Q: What does r2SCAN+rVV10 give for Ag(100) on Cu2ZnGeTe4(100), coincidence cell 3?
A: The shortest nearest-neighbour distance across the interface is 2.65 angstrom and the interface dipole Δ is -0.296 eV.

Task: estimate the r2SCAN+rVV10 result for Nb(110) on trigonal GeO2(10-10).
Answer: shortest nearest-neighbour distance across the interface 2.12 angstrom and interface dipole Δ -0.792 eV

Task: estimate the r2SCAN+rVV10 result for Ti(0001) on cubic HfO2(110).
Answer: shortest nearest-neighbour distance across the interface 1.94 angstrom and interface dipole Δ 2.82 eV

Q: What does r2SCAN+rVV10 give for TiW(110) [bcc (110)] on ZnTe(110)?
A: The shortest nearest-neighbour distance across the interface is 2.57 angstrom and the interface dipole Δ is 0.875 eV.

Task: estimate the r2SCAN+rVV10 result for Ir(100) on MgGeP2(001).
Answer: shortest nearest-neighbour distance across the interface 2.31 angstrom and interface dipole Δ 0.892 eV

Q: What does r2SCAN+rVV10 give for Fm-3m HfC(100) on F-43m BAs(110)?
A: The shortest nearest-neighbour distance across the interface is 1.51 angstrom and the interface dipole Δ is -1.14 eV.

Q: What does r2SCAN+rVV10 give for ZrSi2(001) on BaAgP(11-20), coincidence cell 4?
A: The shortest nearest-neighbour distance across the interface is 2.26 angstrom and the interface dipole Δ is 1.74 eV.

Task: estimate the r2SCAN+rVV10 result for Mo2N(001) on ZnGa2O4(100).
Answer: shortest nearest-neighbour distance across the interface 1.92 angstrom and interface dipole Δ -1.78 eV